Simulation summary

At the vdW-DF-C09 level, HfZr₂Nb₂O₁₀ [No. 166] ((0001)-plane biaxial strain: -2%) shows a theoretical band gap Eg of 0.00 eV.
At the HSE level, AuInSSe [No. 156] shows a theoretical band gap Eg of 0.00 eV.